Computed values

- N₂O* decomposition to NO* and N* on the (111) face of iridium carrying 3.1 acetylacetonate groups per square nanometer, 1.61 nm² cell, acac: acetylacetonate: harmonic transition-state theory on optB88-vdW//rev-vdW-DF2 (remark: the same calculation in rev-vdW-DF2 missed its lab check on clean surfaces' barriers; an adsorbed state may be short-lived; the layer has a lower arrangement that the search missed; the barrier may be far too high, as the path may not begin at the reactant's lowest pose; the search may have missed a lower arrangement of the layer) log10 k_f(200 °C) in s⁻¹ 3.5, log10 k_f(300 °C) in s⁻¹ 5.2, log10 k_f(400 °C) in s⁻¹ 6.4
- reaction Ru(EtCp)(dmpd)* → Ru(cyclo[C(CH2CH3)CCHCHCH])(dmpd)* + H* on Ru(10-15) precovered with 11.8 H per nm², 1.69 nm² cell, dmpd: 2,4-dimethylpentadienyl: harmonic transition-state theory on optB88-vdW//rev-vdW-DF2 (remark: the same calculation in rev-vdW-DF2 missed its lab check on clean surfaces' barriers; the barrier may be far too high, as the path may not begin at the reactant's lowest pose; may be too fast, as any rise to the separated fragments isn't counted) log10 k_f(200 °C) in s⁻¹ 1.5, log10 k_f(300 °C) in s⁻¹ 3.5, log10 k_f(400 °C) in s⁻¹ 4.9, log10 of the reactive sticking probability at 300 °C, assuming no blocking by the layer 0.0
- the reaction Mo(CH2CHCH2)Cp(CO)2* → Mo(CH2CHCH2)(CO)2* + (Cp)* on Mo(321): harmonic transition-state theory on r²SCAN+rVV10//rev-vdW-DF2 (remark: the same calculation in rev-vdW-DF2 missed its lab check on barriers; an adsorbate's ring lies on the surface, and has nearly left its metal) log10 k_f(200 °C) in s⁻¹ 7.6, log10 k_f(300 °C) in s⁻¹ 8.6, log10 k_f(400 °C) in s⁻¹ 9.3